## InGaZnO4 (R3m) with Ta on 6.25% of the In sites (7.7×10²⁰ cm⁻³), crystal with Ga and Zn in separate layers, periodic array of neutral dopants, at the undoped r2SCAN lattice
r2SCAN results
remark: not checked against measurements
mean linear lattice strain if the cell were freed: 0.190 %
lattice strain along c if the cell were freed: 0.315 %
lattice strain perpendicular to c if the cell were freed: 0.128 %
linear lattice strain per dopant density: 2.48 Å³
theoretical change in the band gap from the dopants' lattice strain alone: -0.025 eV

## MgAl2O4 spinel (Fd-3m), Cr on Mg's site
HSE06 results
distance from the Cr atom to its nearest neighbour, O (charge +3): 1.69 Å
displacement of the Cr atom from the lattice site (charge +3): 0.01 Å
distance from the Cr atom to its nearest neighbour, O (charge +2): 1.77 Å
displacement of the Cr atom from the lattice site (charge +2): 0.00 Å
distance from the Cr atom to its nearest neighbour, O (charge +1): 1.87 Å
displacement of the Cr atom from the lattice site (charge +1): 0.03 Å